DFT results

ordered Hf<sub>0.75</sub>Zr<sub>0.25</sub>S<sub>0.75</sub>Se<sub>1.25</sub> (space group P3m1, trigonal), bismuth at the hafnium position (site 3 of 3), 1 in 9
functional: PBE+D3(BJ)
lattice parameter a: 3.700 Å
c-axis length: 23.91 Å
mean distance between the dopant and its 6 nearest neighbours: 2.814 Å
ΔV<sub>atom</sub>/V<sub>atom</sub>: 1.802 %

ordered Hf<sub>0.75</sub>Ti<sub>0.25</sub>C (space group R-3m, rhombohedral)
functional: PBE
average DOS within approximately ±0.4 eV of the Fermi level: 0.150 states/eV per atom